Computed values

Compound & Functional & Remark & Result \\
\hline
Si$_{29.3}$Al$_{12.6}$O$_{19.2}$N$_{38.9}$ glass & r2SCAN+rVV10 & a learned potential made the glass & density 2.95 g/cm³ \\
Al$_{22.6}$Hf$_{9.8}$Si$_{6.6}$O$_{49.4}$N$_{11.6}$ glass & r2SCAN+rVV10 & a learned potential made the glass & density 5.067 g/cm³; Young's modulus 163.614 GPa; mean coordination of the cations 4.826; mean bond length 1.898 Å; formation energy -2.892 eV/atom \\
amorphous Zr89Hf11 oxide & r2SCAN+rVV10 & a learned potential made the glass & density 5.93 g/cm³ \\
(Si$_{0.92}$Zr$_{0.08}$)O$_2$ glass & r2SCAN+rVV10 & a learned potential made the glass & density 2.44 g/cm³ \\
amorphous As22S63.2Te14.8 & a learned potential & - & density 3.275 g/cm³; number density 35.440 atoms/nm³; mean coordination 2.244 \\
Sb-S-Te glass (27 at.% S and 23 at.% Te, balance Sb) & r2SCAN+rVV10 & a learned potential made the glass & density 5.266 g/cm³; Young's modulus 23.458 GPa; mean coordination 2.663; mean bond length 2.736 Å; formation energy -0.061 eV/atom \\
Se-P-Ge-As glass (12 at.% P, 11 at.% Ge and 9 at.% As, balance Se) & r2SCAN+rVV10 & a learned potential made the glass & density 4.06 g/cm³ \\
Si$_{20.3}$Mg$_{17.9}$Ti$_{3.3}$O$_{45}$N$_{13.4}$ glass & a learned potential & - & density 2.827 g/cm³; number density 82.131 atoms/nm³; mean coordination of the cations 4.433 \\